First-principles data

| crystal | symmetry | system | functional | remark | conduction-band effective mass [mₑ] |
|---|---|---|---|---|---|
| rubidium rhodium hydride (Rb3RhH6) | Fm-3m, no. 225 | at 6 GPa | LMBJ | - | 0.71 |
| In3Ga4P6As | R3m, no. 160 | (0001) biaxial strain, ε = +2% | r2SCAN | - | 0.10 |
| calcium potassium iodide (CaK2I4) | C2/m, no. 12 | fixed CaTl2I4 cell | HSE06 | doubtful | 0.64 |
| Hg2Zn3S4Se | I-4m2, no. 119 | - | r2SCAN | - | 0.12 |
| B5AlN4As2 | R3, no. 146 | - | PBEsol | doubtful: two programs disagree under PBEsol | 0.93 |
| anti-Ruddlesden–Popper Ca4As2O | - | +1.5% equibiaxial strain in (100), other strain components zero | vdW-DF-cx | - | 0.27 |
| mercury gallium oxide (Hg3Ga2O6) | R-3c, no. 167 | - | r2SCAN | - | 0.78 |
| YGeTaO6 | P-31c, no. 163 | - | r2SCAN | - | 1.04 |
| YAuOS | Cmme | +2% biaxial strain in the (001) plane, other dimensions held | OFR2 | - | 1.13 |
| YAlGeO5 | Pbam, no. 55 | [100]–[001] shear strain: +2.25% | PBEsol | - | 0.45 |
| copper cadmium gallium sulfide (CuCd2GaS4) | I-42m, no. 121 | uniaxially strained by -0.5% along [001] | GLLB-SC | - | 0.17 |
| Ga2O6BrCl | R3m, no. 160 | - | PBEsol | - | 0.59 |
| AlB4N5 | I-4m2, no. 119 | (100) biaxial strain, ε = -0.5% | r2SCAN | - | 0.49 |
| InPS2Se2 | P1 | - | LDA | doubtful | 0.24 |
| BaCaPBr | R-3m, no. 166 | - | r2SCAN | - | 0.72 |
| C4H6N4O3S2 | P-1, no. 2 | (100) biaxial strain, ε = -0.5% | r2SCAN+D3(BJ) | doubtful | 3.09 |